bare W(110) surface versus an amorphous Si3N4 surface with 4.3 NH2 per nm² and 4.3 NH per nm², initial uptake of bis(ethylbenzene)molybdenum after the inhibitor acetic acid (100 Pa; a full layer wherever it stays), precursor at 10 Pa / transition-state theory on optB88-vdW//r2SCAN+rVV10 (no better than guessing on published processes) (remark: r2SCAN+rVV10 missed its lab check on sticking probabilities; first steps on ideal surfaces, not a film's selectivity; one patch of a glass that a learned potential made; the slab has a lower form; this approach missed its lab check on selectivity; uptake on Si3N4 is rough; uptake on W(110) is rough) / log10 of the ratio of the uptake rate on W(110) to that on Si3N4 at 150 °C 4.1 / log10 of the ratio of the uptake rate on W(110) to that on Si3N4 at 250 °C 3.3 / log10 of the ratio of the uptake rate on W(110) to that on Si3N4 at 350 °C 2.8